crystal & symmetry & theory & result \\
\hline
Sc2Co5SiB2 & P4/mbm & DFT-r2SCAN & main component V$_{zz}$ of the EFG tensor at Sc -3.05 ×10²¹ V/m²; scandium electric field gradient (EFG) asymmetry parameter 0.36; abs(C$_Q$) for Sc 16.2 MHz; maximum scandium nuclear quadrupole resonance (NQR) frequency 3.43 MHz; main component V$_{zz}$ of the EFG tensor at Si 2.83 ×10²¹ V/m²; silicon electric field gradient (EFG) asymmetry parameter 0.00 \\
Pd12Au3Al & P4/mmm & DFT-r2SCAN & main component V$_{zz}$ of the EFG tensor at Al -0.43 ×10²¹ V/m²; aluminum electric field gradient (EFG) asymmetry parameter 0.00; abs(C$_Q$) for Al 1.52 MHz; maximum aluminum nuclear quadrupole resonance (NQR) frequency 0.457 MHz \\
C$_{12}$H$_{10}$CdCl$_2$N$_6$S$_2$ & P2/c & r2SCAN+rVV10 & main component V$_{zz}$ of the EFG tensor at Cd -15.8 ×10²¹ V/m²; cadmium electric field gradient (EFG) asymmetry parameter 0.01; main component V$_{zz}$ of the EFG tensor at S 20.1 ×10²¹ V/m²; sulfur electric field gradient (EFG) asymmetry parameter 0.16; abs(C$_Q$) for S 33.7 MHz; maximum sulfur nuclear quadrupole resonance (NQR) frequency 16.9 MHz \\
BaF$_4$ & R$\bar{3}$m & DFT-r2SCAN & main component V$_{zz}$ of the EFG tensor at Ba -1.95 ×10²¹ V/m²; barium electric field gradient (EFG) asymmetry parameter 0.00; abs(C$_Q$) for Ba 11.1 MHz; maximum barium nuclear quadrupole resonance (NQR) frequency 5.55 MHz \\
Hf$_5$FeZn$_4$ & P4/mmm & DFT-r2SCAN & main component V$_{zz}$ of the EFG tensor at Fe -0.42 ×10²¹ V/m²; iron electric field gradient (EFG) asymmetry parameter 0.00 \\
TiCoAl$_2$ & Cmcm & DFT-r2SCAN & main component V$_{zz}$ of the EFG tensor at Ti -4.29 ×10²¹ V/m²; titanium electric field gradient (EFG) asymmetry parameter 0.25; abs(C$_Q$) for Ti 25.6 MHz; maximum titanium nuclear quadrupole resonance (NQR) frequency 5.46 MHz; main component V$_{zz}$ of the EFG tensor at Co -2.25 ×10²¹ V/m²; cobalt electric field gradient (EFG) asymmetry parameter 0.63 \\
RbBe$_2$CrF$_8$ & R$\bar{3}$ & r2SCAN+U & main component V$_{zz}$ of the EFG tensor at Rb 6.47 ×10²¹ V/m²; rubidium electric field gradient (EFG) asymmetry parameter 0.00; abs(C$_Q$) for Rb 20.9 MHz; maximum rubidium nuclear quadrupole resonance (NQR) frequency 10.4 MHz; main component V$_{zz}$ of the EFG tensor at Be -0.42 ×10²¹ V/m²; beryllium electric field gradient (EFG) asymmetry parameter 0.00 \\
Tl$_4$Ac$_3$ScS$_8$ & R$\bar{3}$m & r2SCAN+rVV10 & main component V$_{zz}$ of the EFG tensor at Sc 0.31 ×10²¹ V/m²; scandium electric field gradient (EFG) asymmetry parameter 0.00; abs(C$_Q$) for Sc 1.66 MHz; maximum scandium nuclear quadrupole resonance (NQR) frequency 0.355 MHz; main component V$_{zz}$ of the EFG tensor at Ac 19.6 ×10²¹ V/m²; actinium electric field gradient (EFG) asymmetry parameter 0.43 \\
NaLiHfF$_6$ & P$\bar{3}$1c & DFT-r2SCAN & main component V$_{zz}$ of the EFG tensor at Na 0.031 ×10²¹ V/m²; sodium electric field gradient (EFG) asymmetry parameter 0.00; abs(C$_Q$) for Na 0.078 MHz; maximum sodium nuclear quadrupole resonance (NQR) frequency 0.039 MHz; main component V$_{zz}$ of the EFG tensor at Li -0.059 ×10²¹ V/m²; lithium electric field gradient (EFG) asymmetry parameter 0.00 \\
AgRhO3 & Pmma & DFT-r2SCAN & main component V$_{zz}$ of the EFG tensor at Ag -3.29 ×10²¹ V/m²; silver electric field gradient (EFG) asymmetry parameter 0.79; main component V$_{zz}$ of the EFG tensor at Rh -8.05 ×10²¹ V/m²; rhodium electric field gradient (EFG) asymmetry parameter 0.57 \\
TiSnGeO$_6$ & P$\bar{3}$1c & DFT-r2SCAN & main component V$_{zz}$ of the EFG tensor at Ge 0.63 ×10²¹ V/m²; germanium electric field gradient (EFG) asymmetry parameter 0.00; abs(C$_Q$) for Ge 2.99 MHz; maximum germanium nuclear quadrupole resonance (NQR) frequency 0.499 MHz; main component V$_{zz}$ of the EFG tensor at O 8.56 ×10²¹ V/m²; oxygen electric field gradient (EFG) asymmetry parameter 0.89 \\
SrRhRuO$_6$ & P312 & DFT-r2SCAN & main component V$_{zz}$ of the EFG tensor at Sr -1.02 ×10²¹ V/m²; strontium electric field gradient (EFG) asymmetry parameter 0.00; abs(C$_Q$) for Sr 7.50 MHz; maximum strontium nuclear quadrupole resonance (NQR) frequency 1.25 MHz; main component V$_{zz}$ of the EFG tensor at Rh -10.9 ×10²¹ V/m²; rhodium electric field gradient (EFG) asymmetry parameter 0.00 \\
C8H10CuN8O6 & P-1 & r2SCAN+rVV10 & main component V$_{zz}$ of the EFG tensor at Cu -6.86 ×10²¹ V/m²; copper electric field gradient (EFG) asymmetry parameter 0.87; abs(C$_Q$) for Cu 36.5 MHz; maximum copper nuclear quadrupole resonance (NQR) frequency 20.4 MHz \\
Hf$_3$TaGa$_2$ & Fmm2 & DFT-r2SCAN & main component V$_{zz}$ of the EFG tensor at Ta -9.66 ×10²¹ V/m²; tantalum electric field gradient (EFG) asymmetry parameter 0.81; abs(C$_Q$) for Ta 741 MHz; maximum tantalum nuclear quadrupole resonance (NQR) frequency 147 MHz; main component V$_{zz}$ of the EFG tensor at Ga 7.02 ×10²¹ V/m²; gallium electric field gradient (EFG) asymmetry parameter 0.03 \\
Tb$_2$Ni$_2$Sn & Immm & DFT-r2SCAN & main component V$_{zz}$ of the EFG tensor at Ni 5.94 ×10²¹ V/m²; nickel electric field gradient (EFG) asymmetry parameter 0.59; abs(C$_Q$) for Ni 23.3 MHz; maximum nickel nuclear quadrupole resonance (NQR) frequency 12.3 MHz; main component V$_{zz}$ of the EFG tensor at Sn 1.27 ×10²¹ V/m²; tin electric field gradient (EFG) asymmetry parameter 0.38 \\
Ag$_2$Ga$_2$TeS$_3$ & C2 & DFT-r2SCAN & main component V$_{zz}$ of the EFG tensor at Ag 5.04 ×10²¹ V/m²; silver electric field gradient (EFG) asymmetry parameter 0.44; main component V$_{zz}$ of the EFG tensor at Ga 0.47 ×10²¹ V/m²; gallium electric field gradient (EFG) asymmetry parameter 0.74; abs(C$_Q$) for Ga 1.95 MHz; maximum gallium nuclear quadrupole resonance (NQR) frequency 1.06 MHz \\